Computed values

Calculations on an F atom (bonded to Al of the surface) of reacted SF4 (split into F2OS (with O from the slab, with no bond to the surface), HF (with H from the slab, with no bond to the surface) and F (on Al)) on amorphous Al2O3 with 7.2 OH per nm² (coverage 0.90 per nm²) with r2SCAN+rVV10 (remark: one small patch, and a learned potential made the glass; the surface is metastable, as it has a lower form; other products may be lower) yield a r(F_ads–Al_surf) of 1.68 Å and a height above the topmost non-hydrogen atom of the adsorbate-free surface of -0.1 Å.